TiN (Fm-3m, no. 225), open step along [11-2] on the N-ended (111) surface, unreconstructed, one layer high, from the vicinal (375) surface with terraces 7.4 Å wide, second lowest-energy edge termination in PBEsol at midway chemical potentials, whose least coordinated atom is N with 2 neighbours, stoichiometric by PBEsol (remark: may include a rearrangement that the flat terrace's cell can't make) → decrease in step formation energy per step period upon structural relaxation -754 meV
Cu (Fm-3m, no. 225), step along [011] on the (100) surface, no reconstruction, monolayer-high, from the (5 -1 1) vicinal surface with 6.3 Å wide terraces by PBEsol → decrease in step formation energy per step period upon structural relaxation 29 meV, number of extra broken bonds per step period relative to the terraces (3.03 Å cutoff) 1, repeat distance along the step 2.52 Å, step height 1.78 Å
MoSi2, step along [1-11] on the (110) surface, C11b structure, unreconstructed, one layer high, from the vicinal (4 3 -1) surface with terraces 13.7 Å wide, second lowest-energy edge termination in PBEsol at midway chemical potentials, whose least coordinated atom is Si with 5 neighbours, with 1 more Si atom per period than the crystal and its terraces would have by PBEsol → decrease in step formation energy per step period upon structural relaxation 106 meV, number of extra broken bonds per step period relative to the terraces (3.13 Å cutoff) 4, repeat distance along the step 4.52 Å, step height 2.26 Å
RuAl (Pm-3m, no. 221), step along [1-10] on the (110) surface, vicinal (4 4 -1), terrace width = 11.9 Å, step height = 1 layer, unreconstructed, minimum-energy edge termination (PBEsol, midpoint μ), CN_min = 7 (Al), Al excess vs bulk + terraces = 0.5 atoms/period by PBEsol → decrease in step formation energy per step period upon structural relaxation 91 meV, number of extra broken bonds per step period relative to the terraces (3.09 Å cutoff) 4, repeat distance along the step 4.21 Å, step height 2.11 Å
Rh (Fm-3m, no. 225), step along [010] on the (100) surface, no reconstruction, monolayer-high, from the (501) vicinal surface with 9.4 Å wide terraces by PBEsol → decrease in step formation energy per step period upon structural relaxation 91 meV, number of extra broken bonds per step period relative to the terraces (3.20 Å cutoff) 2, repeat distance along the step 3.77 Å, step height 1.89 Å